| Formula | Symmetry | Theory | Result |
|---|---|---|---|
| Rb2Fe2I7 | Cm | r2SCAN+U+rVV10 | Bader partial charge averaged over Rb sites 0.85 e; Bader partial charge averaged over Fe sites 1.06 e; Bader partial charge averaged over I sites -0.55 e |
| Na₂BeSnCl₆ | R3 | r2SCAN+rVV10 | Bader partial charge averaged over Na sites 0.89 e; Bader partial charge averaged over Be sites 1.72 e; Bader partial charge averaged over Sn sites 1.26 e; Bader partial charge averaged over Cl sites -0.79 e |
| Hf | R-3m | r2SCAN | Bader partial charge averaged over Hf sites 0.01 e |
| Mg₃HfZn₄ | I4/mmm | r2SCAN | Bader partial charge averaged over Mg sites 1.54 e; Bader partial charge averaged over Hf sites 1.07 e; Bader partial charge averaged over Zn sites -1.42 e |